Calculated properties

| Crystal | Symmetry | Case | Functional | Remark | Result |
|---|---|---|---|---|---|
| K2MnGeF6(10-10) surface | #148 | 7.0-Å-thick slab | hybrid DFT (HSE06) | - | net magnetization 0.50 Bohr magnetons per atom |
| Ti4NbMo3C4 | #160 | neutral Mo-on-Ti antisite (Mo_Ti) (site 1 of 2), 24 atoms/cell | hybrid DFT (HSE06) | - | electronic density of states near the Fermi level (within about 0.4 eV) 0.562 states/eV per atom |
| Mg6MnGa2 | - | (10-10) surface slab, ~14 Å thick, indexed on the ordered crystal's axes | PBEsol+DMFT | not the ground state | largest paramagnetic-state d-shell local moment at long times 3.235 Bohr magnetons; max. d-shell μ_inst 3.381 Bohr magnetons |
| trirutile MgTa2O6 | - | Ge substituting for Mg (Ge_Mg), 1 out of 4 | DFT-LDA | doubtful: it includes the strain energy of another functional's geometry | energy of substitution 4.67 eV |
| Pd4Au3In2 | #12 | - | r2SCAN+D3(BJ)-ATM | - | electronic density of states near the Fermi level (within about 0.4 eV) 0.319 states/eV per atom |
| Sc3Pd2In3 | P-62m | (10-10) surface, 19.2 Å film | DFT (PBEsol) | - | work function φ 3.67 eV |
| LuAgTe2(1 0 0) surface | #113 | 6.9-Å-thick slab | r2SCAN+SOC | - | ionization potential 5.65 eV |
| NaBC | #187 | - | GAM | - | atomic volume 9.6 Å³ per atom |
| Y6RhZn | #12 | Ga substituting for Zn (Ga_Zn), 1 out of 4 | vdW-DF-C09 | - | electronic density of states near the Fermi level (within about 0.4 eV) 1.284 states/eV per atom |
| FeB | #63 | Bi substituting for Fe (Bi_Fe), 1 out of 12 | DFT (r2SCAN) | - | electronic density of states near the Fermi level (within about 0.4 eV) 0.554 states/eV per atom; spin polarisation in the vicinity of the Fermi level -32.21 %; net μ_spin per cell 21.93 Bohr magnetons; maximum local spin moment 2.354 Bohr magnetons |
| CaCr2Se4 | #10 | Mn substituting for Cr (Mn_Cr) (site 2 of 2), 1 out of 8 | WC | - | net μ_spin per cell 25 Bohr magnetons; maximum local spin moment 3.864 Bohr magnetons |
| CaZnIn(10-10) surface | #189 | 12.6-Å-thick slab | hybrid DFT (HSE06) | - | electronic density of states near the Fermi level (within about 0.2 eV) 0.393 states/eV per atom |